First-principles data

[r2SCAN+rVV10//rev-vdW-DF2] adsorbed SiCl3N(CH3)2 on the silicon-terminated (210) surface of TiSi (indexed with b < c < a) (remark: the same calculation in rev-vdW-DF2 missed its lab check): adsorption energy ΔE_ads (exothermic negative) = -0.90 eV, formation energy w.r.t. CH4(g), NH3(g), SiH4(g), HCl(g) and H2(g) = -1.91 eV